DFT results

HSE03 gives orthorhombic TiTaHfCo6Si6 (space group Fmm2, #42) a mean density of states in a window of roughly ±0.4 eV centred on E_F of 0.338 states/eV per atom.
HISS gives Hf3Co6B3Si2Ge (space group Fmm2) (-2.25% biaxial strain in the (001) plane) a mean density of states in a window of roughly ±0.4 eV centred on E_F of 0.223 states/eV per atom, a strain energy of 17.03 meV per atom and an average in-plane stress (σ_xx + σ_yy)/2 (tensile > 0) of -10.78 GPa.
DFT (PBEsol) predicts that cubic MnMoAs (space group P-43m, #215) has a mean density of states in a window of roughly ±0.4 eV centred on E_F of 0.470 states/eV per atom.
SCAN+rVV10 predicts that cubic ordered RhCoHgAl0.75Ga0.25 (space group P-43m, #215) (at 6 GPa) has a mean density of states in a window of roughly ±0.4 eV centred on E_F of 0.473 states/eV per atom, a degree of spin polarisation around E_F of -15.65 % and a highest spin moment of any atom of 1.611 μB.